| Formula | Case | Functional | Result |
|---|---|---|---|
| gaseous InFI | name: fluoroiodoindium | ωB97M-V//ωB97X-D3(BJ) | In 5s character of the orbital vacated on vertical ionization 41 %; I 5p character of the orbital vacated on vertical ionization 30 %; In 5p character of the orbital vacated on vertical ionization 15 %; F 2p character of the orbital vacated on vertical ionization 8 %; fraction of the vertically ionized orbital outside the occupied free-atom shells 6 %; RMS radius of the orbital vacated by vertical ionization 2.1 Å |
| gaseous InMe(NMe3) | name: methyl(trimethylamine)indium | ωB97M-V//ωB97X-D3(BJ) | In 5s character of the orbital vacated on vertical ionization 32 %; C 2p character of the orbital vacated on vertical ionization 29 %; In 5p character of the orbital vacated on vertical ionization 26 %; fraction of the vertically ionized orbital outside the occupied free-atom shells 4 %; RMS radius of the orbital vacated by vertical ionization 2.1 Å |